DFT results

tetragonal Ca4AuZn (space group #123), neutral argon at an interstitial site (Ar_i), vs. pure elements, 24 atoms/cell
functional: SevenNet-0 (machine-learned potential)
formation energy: 0.5 eV

BaAlSnH (space group P3m1), (11-20) surface, 6.9 Å film
functional: vdW-DF-cx
electron affinity: 3.8 eV

tetragonal BeSiSb2(110) surface (space group #122), 10.2 Å thick film
functional: HSE06 hybrid DFT
ionization energy: 5.1 eV

orthorhombic B2AlIn5Sb4As4 (space group #44)
functional: PET-OMat-S (machine-learned potential)
shear modulus (Hill average): 25.71 GPa
Young's modulus (Hill average): 66.42 GPa
highest zone-centre vibration of the computed cell: 475.6 cm⁻¹
energy of mixing from BAl3Sb2As2 and BIn3Sb2As2 in the Cmm2 structure: 9.610 meV/atom
Poisson's ratio (Hill average): 0.292
Vickers hardness (empirical estimate): 3.882 GPa

orthorhombic Mg2SnGeN4 (space group #31), silicon replacing tin (Si_Sn), site fraction 1/4
functional: PET-OMat-S (machine-learned potential)
substitution energy: -2.6 eV

trigonal ordered Mg0.375Zn0.625S (space group #156), arsenic replacing sulfur (As_S) (site 5 of 8), site fraction 1/24
functional: mBEEF
remark: doubtful: it includes the strain energy of another functional's geometry
substitution energy: 3.8 eV

monoclinic GaBPSb (space group #8), sulfur replacing antimony (S_Sb) (site 3 of 3), site fraction 1/6
functional: r2SCAN+SOC
density of states within about 0.4 eV of the Fermi level: 0.144 states/eV per atom

trigonal U2PN2(10-11) surface (space group #164), 8.7 Å thick film
functional: r2SCAN meta-GGA
magnetic moment: 0.6 μB per atom

monoclinic ordered In0.5Ga0.5S (space group #12)
functional: HSE06+D3(BJ)
remark: doubtful: it includes the strain energy of another functional's geometry
energy of mixing from GaS and InS in the R-3m structure: 14.80 meV/atom

tetragonal Y2PtCu4Ga3 (space group #115), lanthanum replacing yttrium (La_Y), site fraction 1/8
functional: r2SCAN+SOC
density of states within about 0.4 eV of the Fermi level: 0.498 states/eV per atom

Hf2S3Se (space group Pm), neutral Se interstitial, 24-atom cell, from the pure elements
functional: WC
remark: doubtful: it includes the strain energy of another functional's geometry
formation energy: 1.7 eV

tetragonal IrRhCo2Al4 (space group #123)
functional: BEEF-vdW
volume: 13 Å³ per atom